Simulation summary

Q: What does ωB97X-D3(BJ) give for the reactant complex of the gas-phase protolysis TiI4 + CH3OH → Ti(CH3O)I3 + HI (singlet)?
A: The entropy at 298 K and 1 bar relative to the separated reactants is -138.5 J/(mol K) and the total Hirshfeld charge on the first reactant's atoms is -0.19 e.

Q: What does ωB97X-D3(BJ) give for the post-reactive complex in the gas-phase abstraction reaction of MoO2Br2 with CH3 to give MoO2Br and CH3Br (doublet)?
A: The entropy at 298 K and 1 bar relative to the separated reactants is -123.9 J/(mol K), the total Hirshfeld charge on the first reactant's atoms is -0.18 e and the net spin population on the first reactant's atoms is 0.98.

Q: What does ωB97X-D3(BJ) give for the reactant complex of the gas-phase insertion NbF5 + SiCl2 → Nb(SiCl2F)F4 (singlet)?
A: The entropy at 298 K and 1 bar relative to the separated reactants is -157.4 J/(mol K), the Nb-Cl distance (additional bond between the two reactants) is 2.47 Å, the Nb-Cl Mayer bond order (additional bond between the two reactants) is 0.69 and the total Hirshfeld charge on the first reactant's atoms is 0.00 e.

Task: estimate the ωB97X-D3(BJ) result for the pre-reaction complex of the gas-phase protolysis WF6 + N2H4 → W(NH2NH)F5 + HF (singlet).
Answer: entropy at 298 K and 1 bar relative to the separated reactants -160.1 J/(mol K) and total Hirshfeld charge on the first reactant's atoms -0.30 e